Crystal, Case, Functional, Remark, Result
"β-Si3N4(0001) with 6.0 NH2 and 6.0 NH groups per nm², Cl-substituted at 6.0 NH2 sites per nm²", "one impact of a neutral 50 eV Ar atom, normal-incidence trajectory, lateral offset 0.08 Å from H (0.7 Å above top) and 0.49 Å from N (0.1 Å below top), T = 0 K", r²SCAN molecular dynamics, "one trajectory, not a mean", total kinetic energy of the atoms remaining at the end of the 266 fs trajectory 6.30 eV; potential energy change at the end of the simulation (266 fs) 18.50 eV; heat carried away to the surrounding material via damping during the entire 266 fs simulation 16.75 eV
"Si0.5Ge0.5(100)-(2×1), with one Cl on each dimer atom", "one impact of a neutral 25 eV Ar atom, incident along the normal, aimed at a point 0.1 Å from the highest Si atom, on a line that passes 0.64 Å from Cl 1.9 Å above the top and 0.10 Å from Si at the top, slab at 0 K", r²SCAN molecular dynamics, "one trajectory, not a mean", total kinetic energy of the atoms remaining at the end of the 702 fs trajectory 3.36 eV; potential energy change at the end of the simulation (702 fs) 9.49 eV; heat carried away to the surrounding material via damping during the entire 702 fs simulation 9.93 eV
bare Cu(111) slab, "one impact of a neutral 50 eV Ar atom, target at 0 K, bombarded at 30° to the normal, line of incidence 0.53 and 1.92 Å from two Cu atoms in the top surface plane", r²SCAN molecular dynamics, "one trajectory, not a mean", total kinetic energy of the atoms remaining at the end of the 538 fs trajectory 5.04 eV; potential energy change at the end of the simulation (538 fs) 7.12 eV; heat carried away to the surrounding material via damping during the entire 538 fs simulation 29.95 eV
bare Mo(110), "one impact of a neutral 25 eV Xe atom, incident along the normal, aimed at a point 0.1 Å from the highest Mo atom, on a line that passes 0.10 Å from Mo at the top and 1.47 Å from Mo 2.1 Å below the top, slab at 0 K", r²SCAN molecular dynamics, "the total energy wasn't well conserved; one trajectory, not a mean", total kinetic energy of the atoms remaining at the end of the 565 fs trajectory 3.80 eV; potential energy change at the end of the simulation (565 fs) 5.54 eV; heat carried away to the surrounding material via damping during the entire 565 fs simulation 10.41 eV